Computed values

## InScN2 (space group P3m1)
DFT (PBEsol) results
average electron effective mass: 0.55 m_e

## CdZnTe2 (space group P3m1)
DFT-LDA results
average electron effective mass: 0.07 m_e

## NaLaTi2O6 (sodium lanthanum titanate) (space group P4/mmm)
r2SCAN meta-GGA results
remark: doubtful
average electron effective mass: 0.66 m_e

## Mo2SeS3 (space group P3m1), -0.8% (0001) biaxial strain
DFT-LDA results
average electron effective mass: 0.57 m_e

## GeSb2SeTe3, two-dimensional structure, uniaxially strained by -0.5% along a shortest lattice vector
GLLB-SC results
average electron effective mass: 0.12 m_e

## KFeSe2 (space group C2/c), +1.5% (001) biaxial strain
DFT (PBEsol) results
remark: doubtful
average electron effective mass: 2.24 m_e

## Mg2SnHfO6 (space group R3)
LAK results
average electron effective mass: 0.43 m_e

## Li2CO3 (dilithium carbonate) (space group C2/m)
r2SCAN meta-GGA results
average electron effective mass: 2.06 m_e